DFT results

sulfur substituted for silicon at the coincidence interface between silicon-terminated NiSi2(111) and tantalum-terminated WC-structured TaN(0001), one solute atom per 0.88 nm², matched at 7:12 surface cells, rotated by 10.9°, TaN strained by -1% and -1% by r2SCAN (remark: not checked against measurements; an idealized interface, with no sites tried inside the TaN; the host has moments that may be an artifact; the conductor would break within itself first) -> surface segregation energy from a substitutional site in bulk NiSi2 to the TaN fracture surface (negative if favorable) -4.73 eV
Al substituting for Si at the coincidence interface of Si-terminated NiSi2(111) with Ti-terminated TiN(111), one solute atom per 0.88 nm², matched at 7:12 surface cells, rotated by 10.9°, TiN strained by -2.8% and -2.8% by r2SCAN (remark: not checked against measurements; an idealized interface, with no sites tried inside the TiN; the conductor would break within itself first) -> ΔE_FS of a substitutional solute, bulk NiSi2 site to NiSi2 fracture surface (negative if bound) 0.34 eV